r²SCAN predicts that Zn-doped (10^19.3 cm⁻³) InAs alloyed with 47% GaAs and grown at 500 °C with an anion share of 0.55 (remark: an upper limit) has a common logarithm of the compensating charge per cubic centimetre of 12.

vdW-DF3-opt2 gives the cesium bismuth chloride CsBiCl6 (space group R-3) an enthalpy of formation of -1.13 eV per atom.